When C10H13N2O7Re (P-1, triclinic) is calculated with r2SCAN+rVV10, the n(N 2p) per atom summed over filled states is 4.0, the centre of gravity of the occupied N 2p states with respect to the top of the valence band is -5.70 eV, the n(H 1s) per atom summed over filled states is 0.6, the centre of gravity of the occupied H 1s states with respect to the top of the valence band is -5.86 eV, the n(Re 5d) per atom summed over filled states is 5.7 and the centre of gravity of the occupied Re 5d states with respect to the top of the valence band is -2.04 eV. When Nb3GeC (Cmcm, orthorhombic) is calculated with r2SCAN, the n(C 2p) per atom summed over filled states is 3.2 and the mean energy of the filled carbon 2p states measured from the Fermi level is -4.45 eV. When Zr5Ga (P4/mmm, tetragonal) is calculated with r2SCAN, the n(Zr 4d) per atom summed over filled states is 3.1, the mean energy of the filled zirconium 4d states measured from the Fermi level is -1.47 eV, the n(Ga 4s) per atom summed over filled states is 1.2, the mean energy of the filled gallium 4s states measured from the Fermi level is -6.77 eV, the n(Ga 4p) per atom summed over filled states is 2.3 and the mean energy of the filled gallium 4p states measured from the Fermi level is -2.65 eV. When C8H6AgNO2 (P2_1/c, monoclinic) is calculated with r2SCAN+rVV10, the n(N 2p) per atom summed over filled states is 3.6, the centre of gravity of the occupied N 2p states with respect to the top of the valence band is -5.11 eV, the n(H 1s) per atom summed over filled states is 0.7 and the centre of gravity of the occupied H 1s states with respect to the top of the valence band is -6.14 eV. We ran r2SCAN on La2Ni9Ge (Cmmm) and found that its n(Ge 4s) per atom summed over filled states is 1.4, its mean energy of the filled germanium 4s states measured from the Fermi level is -9.62 eV, its n(Ge 4p) per atom summed over filled states is 3.2 and its mean energy of the filled germanium 4p states measured from the Fermi level is -3.95 eV. When Cu3GaCr8Se16 (R3m) is calculated with r2SCAN, the n(Cu 3d) per atom summed over filled states is 9.7, the mean energy of the filled copper 3d states measured from the Fermi level is -2.10 eV, the n(Ga 4s) per atom summed over filled states is 1.1, the mean energy of the filled gallium 4s states measured from the Fermi level is -7.98 eV, the n(Ga 4p) per atom summed over filled states is 1.7 and the n(Cr 3d) per atom summed over filled states is 4.7. When Ti2VRu3 (P4/mmm, tetragonal) is calculated with r2SCAN, the n(Ti 3d) per atom summed over filled states is 2.8, the mean energy of the filled titanium 3d states measured from the Fermi level is -2.94 eV, the n(V 3d) per atom summed over filled states is 3.7, the mean energy of the filled vanadium 3d states measured from the Fermi level is -2.69 eV, the n(Ru 4d) per atom summed over filled states is 7.4 and the mean energy of the filled ruthenium 4d states measured from the Fermi level is -3.30 eV. We ran r2SCAN on Bi6ZrO8(PO4)2 (C2) and found that its n(P 3p) per atom summed over filled states is 1.1, its centre of gravity of the occupied P 3p states with respect to the top of the valence band is -5.03 eV, its n(O 2p) per atom summed over filled states is 5.0 and its centre of gravity of the occupied O 2p states with respect to the top of the valence band is -2.56 eV. When CeMgTl (P-62m, hexagonal) is calculated with r2SCAN, the n(Tl 6p) per atom summed over filled states is 2.9 and the mean energy of the filled thallium 6p states measured from the Fermi level is -1.61 eV. We ran r2SCAN on CaAgSi2 (Pnma, orthorhombic) and found that its n(Ag 4d) per atom summed over filled states is 9.8, its mean energy of the filled silver 4d states measured from the Fermi level is -5.54 eV, its n(Si 3p) per atom summed over filled states is 3.4 and its mean energy of the filled silicon 3p states measured from the Fermi level is -3.38 eV. When CaYPtAu (Amm2, orthorhombic) is calculated with r2SCAN, the n(Y 4d) per atom summed over filled states is 2.0, the mean energy of the filled yttrium 4d states measured from the Fermi level is -2.58 eV, the n(Pt 5d) per atom summed over filled states is 9.2, the mean energy of the filled platinum 5d states measured from the Fermi level is -3.10 eV, the n(Au 5d) per atom summed over filled states is 9.7 and the mean energy of the filled gold 5d states measured from the Fermi level is -5.12 eV. We ran r2SCAN on Y5RhIn4 (P4/mmm, tetragonal) and found that its n(Y 4d) per atom summed over filled states is 2.1, its mean energy of the filled yttrium 4d states measured from the Fermi level is -2.05 eV, its n(Rh 4d) per atom summed over filled states is 8.4, its mean energy of the filled rhodium 4d states measured from the Fermi level is -2.50 eV, its n(In 5s) per atom summed over filled states is 1.2 and its mean energy of the filled indium 5s states measured from the Fermi level is -5.82 eV. When ScPd3Ga (Cmcm) is calculated with r2SCAN, the n(Ga 4p) per atom summed over filled states is 2.4 and the mean energy of the filled gallium 4p states measured from the Fermi level is -3.24 eV. We ran r2SCAN on LaCe2Pd2Cu2Si4 (Immm, orthorhombic) and found that its n(Si 3p) per atom summed over filled states is 3.1 and its mean energy of the filled silicon 3p states measured from the Fermi level is -2.71 eV. When MoP2O7 (P2_1, monoclinic) is calculated with r2SCAN+U, the n(Mo 4d) per atom summed over filled states is 3.7, the centre of gravity of the occupied Mo 4d states with respect to the top of the valence band is -3.80 eV, the n(P 3p) per atom summed over filled states is 1.1, the centre of gravity of the occupied P 3p states with respect to the top of the valence band is -6.49 eV, the n(O 2p) per atom summed over filled states is 5.0 and the centre of gravity of the occupied O 2p states with respect to the top of the valence band is -4.12 eV. When KCe(NH2)4 (C2/c, monoclinic) is calculated with r2SCAN, the n(N 2p) per atom summed over filled states is 4.3, the centre of gravity of the occupied N 2p states with respect to the top of the valence band is -5.25 eV, the n(H 1s) per atom summed over filled states is 0.4 and the centre of gravity of the occupied H 1s states with respect to the top of the valence band is -8.22 eV. We ran r2SCAN+rVV10 on TlZnAsSe3 (P2_1/m, monoclinic) and found that its n(Tl 6s) per atom summed over filled states is 1.9, its centre of gravity of the occupied Tl 6s states with respect to the top of the valence band is -4.49 eV, its n(Tl 6p) per atom summed over filled states is 1.0, its n(Zn 3d) per atom summed over filled states is 10, its centre of gravity of the occupied Zn 3d states with respect to the top of the valence band is -6.59 eV and its n(As 4s) per atom summed over filled states is 1.9. We ran r2SCAN+rVV10 on Pb5GeSe6 (C2/m, monoclinic) and found that its n(Se 4p) per atom summed over filled states is 4.5 and its centre of gravity of the occupied Se 4p states with respect to the top of the valence band is -2.67 eV. We ran r2SCAN on Ag2SbTeSe4 (C2/c, monoclinic) and found that its n(Ag 4d) per atom summed over filled states is 9.8, its mean energy of the filled silver 4d states measured from the Fermi level is -4.02 eV, its n(Sb 5s) per atom summed over filled states is 1.9, its mean energy of the filled antimony 5s states measured from the Fermi level is -8.90 eV, its n(Sb 5p) per atom summed over filled states is 2.4 and its n(Te 5s) per atom summed over filled states is 2.0. We ran r2SCAN on Ti3Pt3Al2 (P63/mcm) and found that its n(Ti 3d) per atom summed over filled states is 2.8, its mean energy of the filled titanium 3d states measured from the Fermi level is -2.00 eV, its n(Pt 5d) per atom summed over filled states is 8.9, its mean energy of the filled platinum 5d states measured from the Fermi level is -4.40 eV, its n(Al 3p) per atom summed over filled states is 2.5 and its mean energy of the filled aluminum 3p states measured from the Fermi level is -4.31 eV. We ran r2SCAN on Ag2PbBiF8 (P-1) and found that its n(Bi 6s) per atom summed over filled states is 1.9, its mean energy of the filled bismuth 6s states measured from the Fermi level is -8.43 eV, its n(Bi 6p) per atom summed over filled states is 0.9, its mean energy of the filled bismuth 6p states measured from the Fermi level is -5.20 eV, its n(F 2p) per atom summed over filled states is 5.6 and its mean energy of the filled fluorine 2p states measured from the Fermi level is -3.81 eV. We ran r2SCAN on ZnGa (Cmcm, orthorhombic) and found that its n(Zn 3d) per atom summed over filled states is 10, its mean energy of the filled zinc 3d states measured from the Fermi level is -7.97 eV, its n(Ga 4s) per atom summed over filled states is 1.3, its mean energy of the filled gallium 4s states measured from the Fermi level is -6.12 eV, its n(Ga 4p) per atom summed over filled states is 2.3 and its mean energy of the filled gallium 4p states measured from the Fermi level is -4.25 eV. When FeIrSb6 (C2/m, monoclinic) is calculated with r2SCAN+rVV10, the n(Sb 5p) per atom summed over filled states is 3.3 and the mean energy of the filled antimony 5p states measured from the Fermi level is -3.10 eV. We ran r2SCAN on MgAu7Ga2Bi2 (C2/m) and found that its n(Au 5d) per atom summed over filled states is 9.7, its mean energy of the filled gold 5d states measured from the Fermi level is -4.83 eV, its n(Ga 4s) per atom summed over filled states is 1.5, its mean energy of the filled gallium 4s states measured from the Fermi level is -6.32 eV, its n(Ga 4p) per atom summed over filled states is 2.2 and its mean energy of the filled gallium 4p states measured from the Fermi level is -3.49 eV.